First-principles data

ordered Ca$_{2}$AgIn$_{0.5}$Ga$_{0.5}$(11$\bar{2}$0) surface (R$\bar{3}$m, no. 166) (13.0 Å film) was studied in DFT-PBEsol, where its calculated bandgap energy equals 0.0 eV. The (001) surface of KCl3 (P-1) (7.6 Å film) was studied in DFT (r2SCAN), where its calculated bandgap energy equals 3.1 eV.